Simulation summary

## hydroxylated monoclinic ZrO2(-111), with 4.5 bridging OH per nm², surface Zr atom (bonded to 6 O, and to N of the adsorbate; 1.5 Å below the adsorbate-free surface's top heavy atom; one of 2 alike) beside the adsorbed product of the step O-H* + Ti(NMe2)4 → O-Ti(NMe2)3* + HNMe2, coverage 0.75 per nm²
HSE06 ΔSCF on r²SCAN+rVV10 geometries results
remark: its lab check passed, but had no case like this; the product may have lower forms; less sure for a transition metal in a compound
Zr 3d5/2 relative binding energy (substrate line set to zero): -0.10 eV